First-principles data

* Ti$_3$Pd$_4$Zn$_4$ [#71]: r2SCAN ρλ figure of merit along the worst transport axis 224 ×10⁻¹⁶ Ω m²
* C$_{12}$H$_{12}$N$_4$ [#14]: r2SCAN+rVV10 shear modulus μ 5.2 GPa, elastic modulus (E) 13.8 GPa, transverse contraction ratio 0.33, ρ$_{calc}$ 1.48 g/cc, K 13.5 GPa, elastic anisotropy index Aᵁ 3.1
* SrCa$_2$H$_6$ [#71]: HSE06 calculated E$_g$^dir 2.15 eV, calculated fundamental gap including spin–orbit effects 1.32 eV
* Hf$_3$Zr$_3$CuSb$_2$ [#189]: r2SCAN density of states at the Fermi level with spin-orbit coupling 0.63 per eV per atom